double perovskite OsSm2LiO6 (001) surface, half a layer of Sm2O2 termination above 2 O, LiOs, 2 O, Sm2O2 and 2 O, from the bulk band edges by HSE06 hybrid DFT (remark: 4f levels left out) -> CBM depth below vacuum 1.37 eV
Zn3CdS4 (No. 215), S_Zn, under the most favorable growth conditions for the defect by r²SCAN with HSE06 band edges -> defect formation energy at the valence band maximum (q = +3) 1.65 eV, defect formation energy at the valence band maximum (q = +2) 1.25 eV, defect formation energy at the valence band maximum (q = +1) 1.30 eV, defect formation energy at the valence band maximum (q = 0) 2.02 eV, defect formation energy at the valence band maximum (q = -1) 4.09 eV, defect formation energy at the valence band maximum (q = -2) 6.33 eV
CaBaTe4 (No. 125), I_Te by DD-RSH-CAM -> (+1/0) defect level above the top of the valence band 0.10 eV, (+1/0) defect level below the bottom of the conduction band 0.87 eV, (0/−1) defect level above the top of the valence band 0.43 eV, (0/−1) defect level below the bottom of the conduction band 0.54 eV
Th2NiB10 (Pbam), (201) surface, ending in 2 B over B by r2SCAN meta-GGA -> mean of the two principal surface stresses (tension positive) 1.7 N/m
CoVB3 (001) surface (No. 63), CoVB3 termination above CoVB3 by r2SCAN meta-GGA -> E_surf 3.47 J m-2
lead fluoroiodide (No. 129) by HSE06 hybrid DFT -> calculated band gap energy E_g of the free-standing monolayer 3.20 eV
GaTi3N (010) surface (No. 63), 1.5 Ga (out of 2 Ga) termination above 2 Ti and, on the other side, 0.5 Ga (out of 2 Ga) termination above 2 Ti by r2SCAN meta-GGA -> surface energy averaged over both terminations 2.35 J m-2, mean surface stress (f_xx + f_yy)/2 (tension positive) 2.4 N/m
kieserite-type ZnSeO4·H2O (011) surface, O (out of 3 O) termination above 2 O (out of 3 O) and SeH by r2SCAN meta-GGA -> occupied surface-state energy referenced to the valence band top 0.25 eV, mean of the two principal surface stresses (tension positive) 0.9 N/m
BiSb3Te6 (No. 8), Mn_Sb, Wyck. 2a, frac. coords. 0.19 0 0.4 by r²SCAN+rVV10 with HSE06 band edges (remark: further charges may be stable) -> no. of unpaired electrons for defect charge -1 5
nowackiite (Zn3Cu6As4S12), Mg_Cu, 9b position, fractional coordinates 0.04, 0.59, 0 by HSE06 hybrid DFT -> (+1/−1) defect level above the top of the valence band 1.04 eV, (+1/−1) defect level below the bottom of the conduction band 0.60 eV
NdNaO2 (101) surface (No. 141), Na termination above O by r2SCAN meta-GGA (remark: 4f levels left out) -> empty surface state depth below E_C 0.35 eV, mean of the two principal surface stresses (tension positive) 0.3 N/m
AlGaP2 (No. 115), Va_Al (q = 0), at the Al-rich extreme by r2SCAN meta-GGA -> E_form 5.33 eV
V2Gd5O12 (100) surface (No. 5), 2 Gd termination above 4 O by r²SCAN+U -> empty surface state depth below E_C 0.23 eV, mean of the two principal surface stresses (tension positive) 0.1 N/m
rubidium fluorosulfite (11-1) surface (No. 11), O termination above SF by r2SCAN meta-GGA -> E_surf 0.13 J m-2
monoclinic zirconium dioxide (No. 14), Y_Zr–H_i center by r2SCAN meta-GGA -> (0/−2) defect level above the top of the valence band 3.44 eV
Mg(OH)F (Pnma), (100) surface, ending in O over H by r2SCAN meta-GGA -> E_surf 0.77 J m-2